DFT results

Calculations on an As atom occupying a Ge lattice site in Y$_4$SiGeS$_2$ (space group I$\bar{4}$m2) (1 out of 4) with r2SCAN meta-GGA yield a ΔE$_{sub}$ of -1.80 eV. With rVV10, we obtain for Ga substituting for Cd (site 2 of 2) in Cd3ZnS4 (space group P-4m2) (1 in 12) (remark: doubtful: it includes the strain energy of another functional's geometry) a ΔE$_{sub}$ of 0.52 eV. With r2SCAN meta-GGA, we obtain for a S atom occupying a C lattice site in δ-WC (1 out of 18) a ΔE$_{sub}$ of 0.82 eV. Calculations on Hf substituting for Ta in 2H-TaS2 (space group P63/mmc) (1 in 8) with r2SCAN+rVV10 (remark: doubtful: it includes the strain energy of another functional's geometry) yield a ΔE$_{sub}$ of -0.86 eV. Calculations on a Sb atom occupying a Mn lattice site in full-Heusler Fe$_2$MnSi (1 out of 8) with PET-OMat-S (machine-learned potential) yield a ΔE$_{sub}$ of 2.17 eV. Calculations on an Au atom occupying a Ni lattice site (12-fold site) in La-Ni-Cu compound LaNi$_6$Cu$_6$ (space group C2/m) (1 out of 12) with DFT (PBEsol) yield a ΔE$_{sub}$ of -0.21 eV. Calculations on a Sb atom occupying a S lattice site (site 3 of 4) in magnesium molybdenum sulfide (MgMo$_3$S$_4$) (space group P$\bar{1}$) (1 out of 16) with PET-OMat-S (machine-learned potential) yield a ΔE$_{sub}$ of 1.91 eV. With r2SCAN+SOC, we obtain for Al substituting for Sn in TiV5Sn2 (space group P-4m2) (1 in 8) a ΔE$_{sub}$ of -0.14 eV. Calculations on an Au_Hg center in Cs2HgSnTe4 (space group I-42m) (substituted fraction x = 1/4) with r2SCAN meta-GGA yield a ΔE$_{sub}$ of 1.10 eV. Calculations on an As atom occupying a Te lattice site (site 1 of 7) in Bi$_3$Sb$_3$S$_2$Te$_7$ (space group P1) (1 out of 14) with r2SCAN+D3(BJ) (remark: doubtful: it includes the strain energy of another functional's geometry) yield a ΔE$_{sub}$ of 1.04 eV. With HSE06 hybrid DFT, we obtain for a Se atom occupying a Ge lattice site in thortveitite-type Sc$_2$Ge$_2$O$_7$ (space group C2/m) (1 out of 8) a ΔE$_{sub}$ of 4.90 eV. With r2SCAN meta-GGA, we obtain for an Al atom occupying a Si lattice site in Cd$_4$SiSe$_6$ (space group Cc) (1 out of 4) a ΔE$_{sub}$ of 0.28 eV. Calculations on a Te atom occupying a S lattice site (site 2 of 2) in ordered Cd$_{0.5}$Hg$_{0.5}$S (space group Pmc2$_1$) (1 out of 16) with AM05 (remark: doubtful: it includes the strain energy of another functional's geometry) yield a ΔE$_{sub}$ of 0.56 eV. With MS1, we obtain for C substituting for N (next to 3 In, 2 Sc and 1 Y) in Y2ScInN4 (space group Pmm2) (1 in 16) (remark: doubtful: it includes the strain energy of another functional's geometry) a ΔE$_{sub}$ of 3.28 eV. With PET-MAD-S 1.6 (machine-learned potential), we obtain for a Pb atom occupying a Si lattice site (site 8 of 9) in ordered Sn$_{0.375}$Ge$_{0.0625}$Si$_{0.5625}$ (space group Cm) (1 out of 27) a ΔE$_{sub}$ of 0.37 eV. With optPBE-vdW, we obtain for a Lu atom occupying a Ba lattice site in rhombohedral BiBaO$_3$ (1 out of 6) (remark: doubtful: it includes the strain energy of another functional's geometry) a ΔE$_{sub}$ of -1.35 eV. Calculations on a Pb atom occupying an In lattice site in copper indium oxide (Cu$_6$InO$_8$) (space group Fm$\bar{3}$m) (1 out of 4) with DFT (PBEsol) yield a ΔE$_{sub}$ of 1.49 eV. Calculations on a Sn_In center in DyCu4In (space group F-43m) (substituted fraction x = 1/4) with HSE06 hybrid DFT (remark: doubtful: it includes the strain energy of another functional's geometry) yield a ΔE$_{sub}$ of -3.65 eV. Calculations on Br substituting for Te (site 2 of 5) in TiPt4Se5Te5 (space group P3m1) (1 in 15) with MACE-MPA-0 (machine-learned potential) (remark: doubtful: it includes the strain energy of another functional's geometry) yield a ΔE$_{sub}$ of 0.36 eV. Calculations on Na substituting for Li in LiPbBr3 (space group P21/m) (1 in 6) with r2SCAN meta-GGA yield a ΔE$_{sub}$ of 0.08 eV. With r2SCAN meta-GGA, we obtain for a Sn atom occupying a Ge lattice site (site 2 of 3) in iridium germanide (IrGe$_4$) (space group P3$_1$21) (1 out of 24) a ΔE$_{sub}$ of 0.14 eV. Calculations on a Hf atom occupying a Sc lattice site (6-fold site) in Sc-Ir compound Sc$_2$Ir (space group Fd$\bar{3}$m) (1 out of 16) with TM yield a ΔE$_{sub}$ of -0.35 eV. Calculations on an In atom occupying a Fe lattice site in CuAl2-type FeGe$_2$ (1 out of 8) with HSE06 hybrid DFT (remark: doubtful: it includes the strain energy of another functional's geometry) yield a ΔE$_{sub}$ of 1.76 eV. Calculations on Ta substituting for Ru in hcp Ru (space group P63/mmc) (1 in 36) with r2SCAN+SOC (remark: doubtful: it includes the strain energy of another functional's geometry) yield a ΔE$_{sub}$ of -0.73 eV.